Computed values

1. Mo(110), with half a layer of O in threefold hollows (2×1), surface Mo atom (bonded to O and 9 Mo, and to N and 2 F of the adsorbate; 0.9 Å below the adsorbate-free surface's top heavy atom) beside reacted NF3 (split into N (on Mo) and 3 × F (on Mo)), coverage 0.89 per nm²: RPBE ΔSCF on r2SCAN+rVV10 geometries (remark: its lab check passed, but had no case like this; other products may be lower) binding energy Eb of the molybdenum 3d5/2 level with respect to the Fermi energy after calibration to one experimental line 228.59 eV, Mo 3d5/2 chemical shift referenced to the substrate's own Mo 3d5/2 line 0.70 eV